Cr₂Pt₃Cu in P4/mmm by PBEsol => mass per unit volume 15.83 g cm⁻³, avg. NN distance rNN 2.607 Å, cell parameter a 2.667 Å, lattice parameter c 11.10 Å, average Pt-site bond length (12 nearest neighbors) 2.651 Å
RhSn₂ in Pnma by r²SCAN => mass per unit volume 9.324 g cm⁻³, avg. NN distance rNN 2.736 Å, cell parameter a 8.146 Å, b-axis lattice constant 3.281 Å, lattice parameter c 9.070 Å, min. NN distance for Rh 2.721 Å; vs lab value: RhSn2 (CoGe2 type): density = 9.39 g/cm³ (low-temperature form)
Zr₄Mn₂Ir₄NiPtAl₄ in I4̄2m by r²SCAN => mass per unit volume 10.91 g cm⁻³, avg. NN distance rNN 2.682 Å, cell parameter a 6.219 Å, lattice parameter c 12.63 Å, average Zr-site bond length (14 nearest neighbors) 2.887 Å
Ca3Sc3Sn2TaO14 in P321 by HSE06 => mass per unit volume 4.607 g cm⁻³, avg. NN distance rNN 2.019 Å, cell parameter a 8.394 Å, lattice parameter c 5.301 Å, average Sn-site bond length (4 nearest neighbors) 1.946 Å
B2 RuGa in Pm3̄m, under biaxial strain of -1.5% in the (001) plane by r²SCAN => mass per unit volume 10.65 g cm⁻³, avg. NN distance rNN 2.587 Å, minimum first-shell coordination distance d_min of Ga 2.587 Å, maximum distance from Ga to its first-shell neighbors 2.587 Å, εzz (z normal to the (001) plane) 1.660 %
KIrS₂ in P6₃/mmc by r²SCAN => mass per unit volume 6.129 g cm⁻³, avg. NN distance rNN 2.586 Å, cell parameter a 3.703 Å, lattice parameter c 13.48 Å, average K-site bond length (6 nearest neighbors) 3.103 Å
Sr2RuAuZn6 in C2/m by r²SCAN => mass per unit volume 6.481 g cm⁻³, avg. NN distance rNN 2.613 Å, cell parameter a 11.26 Å, b-axis lattice constant 6.624 Å, lattice parameter c 6.984 Å, conventional unit-cell parameter β 121.7 °
Cd₂AuGaSe₄ in I4̄2m by r²SCAN => mass per unit volume 6.284 g cm⁻³, avg. NN distance rNN 2.509 Å, cell parameter a 6.031 Å, lattice parameter c 11.73 Å, average Cd-site bond length (4 nearest neighbors) 2.653 Å
IrCo₂PtSi₄ in Pmmm by r²SCAN => mass per unit volume 10.46 g cm⁻³, avg. NN distance rNN 2.522 Å, cell parameter a 3.296 Å, b-axis lattice constant 3.853 Å, lattice parameter c 7.720 Å, average Pt-site bond length (14 nearest neighbors) 2.706 Å
Y₂SbTe in Fd3̄m by r²SCAN => mass per unit volume 5.965 g cm⁻³, avg. NN distance rNN 3.073 Å, cell parameter a 12.39 Å
TiW₆Al in R3̄m by r²SCAN => mass per unit volume 15.59 g cm⁻³, avg. NN distance rNN 2.712 Å, cell parameter a 4.459 Å, lattice parameter c 21.86 Å, average Ti-site bond length (8 nearest neighbors) 2.718 Å
Hf₃Se₂Te₄ in P3̄m1 by rVV10 => mass per unit volume 7.558 g cm⁻³, avg. NN distance rNN 2.848 Å, cell parameter a 3.925 Å, lattice parameter c 19.83 Å, average Hf-site bond length (6 nearest neighbors) 2.848 Å
TiTa₃SSe₇ in Pm by r²SCAN+D3(BJ) => mass per unit volume 7.407 g cm⁻³, avg. NN distance rNN 2.553 Å, cell parameter a 5.964 Å, b-axis lattice constant 3.438 Å, lattice parameter c 12.85 Å, conventional unit-cell parameter β 90.19 °
Sc₄RhCo₂Ag in R3̄m by r²SCAN => mass per unit volume 6.367 g cm⁻³, avg. NN distance rNN 2.715 Å, cell parameter a 4.537 Å, lattice parameter c 22.32 Å, average Ag-site bond length (8 nearest neighbors) 2.821 Å
CsAsH₄ in C2 by PBEsol => mass per unit volume 3.097 g cm⁻³, avg. NN distance rNN 1.866 Å, cell parameter a 7.979 Å, b-axis lattice constant 4.954 Å, lattice parameter c 6.270 Å, conventional unit-cell parameter β 113.6 °
MgCo2AsP in Cm by r²SCAN => mass per unit volume 5.973 g cm⁻³, avg. NN distance rNN 2.325 Å, cell parameter a 9.168 Å, b-axis lattice constant 5.212 Å, lattice parameter c 9.793 Å, conventional unit-cell parameter β 117.8 °